DFT results

optPBE-vdW run on tetragonal Pt5TlP (P4/mmm, no. 123), neutral Tl(Pt) (11-fold site), 28-site supercell finished: density of electronic states g(E) within roughly 0.4 eV on either side of the Fermi level = 0.344 states/eV per atom
HSE06 run on MoIr2, (001) slab, film thickness ca. 11 Å, {0001} surface in the underlying hexagonal setting, Co substitution at the outermost Ir positions finished: magnetic moment = 0.5 Bohr magnetons per atom
PBEsol run on InSiS3, nanosheet finished: valence band maximum below the vacuum level = 6.3 eV
LDA run on orthorhombic Ge3C2 (Imm2, no. 44), neutral H(i), 30-site supercell, μ_Ge at the Ge-rich limit (remark: doubtful: it includes the strain energy of another functional's geometry) finished: E_form = 1.0 eV
PBEsol run on tetragonal Sc3Ru2Ga (P4/mmm, no. 123) finished: average volume per atom = 17 Å^3/atom
MACE-MPA-0 (machine-learned potential) run on monoclinic Hf4O2N3 (Cm, no. 8) finished: modulus of rigidity (Hill average) = 89.50 GPa, aggregate Young's modulus Y (VRH) = 226.8 GPa, max. Γ phonon freq. (computed cell) = 479.6 cm⁻¹, mixing energy relative to Hf4O5 and Hf4N5 in the I4/m structure = -81.33 meV per atom, Poisson's ratio from the Hill-averaged bulk and shear moduli = 0.267, polycrystalline P-wave velocity = 4.936 km/s
r2SCAN run on ScHfPt4In2 (P-6m2), neutral Hf vacancy, 32-atom cell finished: density of electronic states g(E) within roughly 0.4 eV on either side of the Fermi level = 0.487 states/eV per atom
r2SCAN run on tetragonal NbRh8 (I4/mmm, no. 139), (100) surface, t_film = 8.1 Å finished: density of electronic states g(E) within roughly 0.2 eV on either side of the Fermi level = 1.223 states/eV per atom
MACE-MPA-0 (machine-learned potential) run on triclinic Li4Cd2Si2SeS5Te2 (P1, no. 1) finished: E_f = -0.8 eV/atom
HSE06 run on trigonal Cd4HgZnSe6 (P3m1, no. 156), neutral Cd(Hg), relative to the pure elements, supercell of 48 atoms finished: E_form = -0.9 eV
r2SCAN run on B2 VRu (Pm-3m), Mo substituting for V, 1 in 16 finished: ΔE_sub = 0.9 eV
r2SCAN run on orthorhombic Zn2CdS2Se (Cmc21, no. 36) finished: average volume per atom = 22 Å^3/atom